DFT (PBE) run on Al5P3As2 (R3m), (11-20) surface, 7.9 Å film finished: VBM depth below vacuum = 5.6 eV
SevenNet-l3i5 (machine-learned potential) run on PtCu3 (Pmmm), (110) surface, 6.5 Å film finished: γ_surf = 1.4 J/m^2
PBE+D3(BJ) run on tetragonal NaAlSi(100) slab (P4/nmm), 16.4 Å thick film finished: E_vac − E_F = 3.6 eV
r2SCAN+SOC run on ThPb (R-3m), (11-20) surface, 7.0 Å film finished: electronic density of states near the Fermi level (within about 0.2 eV) = 0.961 states/eV per atom